First-principles data

compound & symmetry & system & measured & method & remark & result \\
\hline
GaVO4 & P2/c & - & - & SevenNet-l3i5 (machine-learned potential) & - & lowest optical phonon at the zone centre (negative if imaginary) 119.2 cm⁻¹ \\
MgZn3SeS2Te & Amm2 & - & - & DFT-r2SCAN & - & volume 23 Å³/atom \\
Sc4PAsBi2 & P2/m & at 1 GPa & - & HSEsol+SOC & - & calculated band gap 0.0 eV \\
CuSnCl6 & R-3 & - & - & DFT-PBEsol & - & lowest optical phonon at the zone centre (negative if imaginary) 77.40 cm⁻¹ \\
Ca2CdSeO6 & R-3 & - & - & DFT-PBEsol & doubtful & hole mass (harmonic mean over directions) 2.485 m_e \\
Ag2TlBiI4Br2 & P1 & - & - & r2SCAN+SOC & - & volume 39 Å³/atom \\
GeAlSbSe & P3m1 & - & - & BEEF-vdW & - & lowest optical phonon at the zone centre (negative if imaginary) 53.30 cm⁻¹ \\
CaMg2As2 & P-3m1 & - & density 3.4 g/cm³ (Al2CaSi2 type, X-ray density), a = 4.34, c = 7.13 Å (Al2CaSi2 type, X-ray diffraction) & DFT-PBEsol & - & density 3.452 g/cm³; mean distance to the nearest neighbour 2.722 Å; lattice constant a 4.338 Å; lattice constant c 7.039 Å; mean distance from the Mg site to its 7 nearest neighbours 2.868 Å \\